Computed values

| formula | space group | case | method | remark | calculated smallest direct gap [eV] |
|---|---|---|---|---|---|
| LaLuTa2O8 | C2 | +2% biaxial strain in the (001) plane | DFT-r2SCAN | - | 4.632 |
| trigonal AlBN2 | P3m1, no. 156 | - | DFT-HSE06 | - | 6.315 |
| PbCdSeTe | R3m | +1.6% uniaxial strain along [0001] | DFT-PBEsol | doubtful: the gap is so narrow that the bands may be crossed or inverted | 0.752 |
| In3GaTeSe3 | P3m1 | +1% uniaxial strain along [11-20] | PBE0 | - | 1.572 |
| orthorhombic NaGeNO | Pca21, no. 29 | +1.5% [001]/[010] shear strain | DFT-PBEsol | - | 2.991 |
| tetragonal indium orthoniobate | P-4m2, no. 115 | pressurized to 2 GPa | DFT-PBEsol | - | 2.376 |
| orthorhombic AuCsSe | Cmcm, no. 63 | - | PBE0@PBE | - | 3.508 |
| orthorhombic ordered Sr0.5Ca0.5TiO3 | Cmmm, no. 65 | (001) in-plane biaxial strain of -1% | RPBE+U | - | 2.596 |